Simulation summary

We ran ωB97X-D3(BJ) on the gas-phase oxidative addition IrCp(CO) + NH3 → IrH(NH2)Cp(CO) and found that its first reactant's Hirshfeld charge on iridium is 0.03 e, its r(N-H) for the reacting bond of reactant 2 is 1.01 Å, its Mayer's bond order for the reacting nitrogen-hydrogen bond in the second-listed reactant is 1.00 and its Hirshfeld atomic charge q(N) in the second reactant is -0.33 e.